Formula  Symmetry  System  Functional  Remark  Result
hexagonal graphite (C)  -  free-standing 2D crystal, 4 layers  rev-vdW-DF2  -  mean distance to the nearest neighbour 1.423 Å; height between the outermost atoms 9.975 Å; mean spacing of the layers 3.325 Å
half-Heusler ScNiSb  F-43m  neutral Sb-on-Sc antisite, 48-atom cell, from the pure elements  LDA  doubtful: it includes the strain energy of another functional's geometry  formation energy 3.08 eV